DD-RSH-CAM run on zircon (ZrSiO4), Ru-on-Zr substitution (Ru_Zr) finished: d_NN(Ru–O) at q = -1 = 2.20 Å, Ru off-site displacement, q = -1 = 0.00 Å, d_NN(Ru–O) at q = -2 = 2.26 Å, Ru off-site displacement, q = -2 = 0.00 Å, d_NN(Ru–O) at q = -4 = 2.11 Å, Ru off-site displacement, q = -4 = 0.74 Å
DD-RSH-CAM run on TiZrPb2O6 (space group R3m), Ru-on-Zr substitution (Ru_Zr) finished: d_NN(Ru–O) at q = -4 = 2.12 Å, Ru off-site displacement, q = -4 = 0.78 Å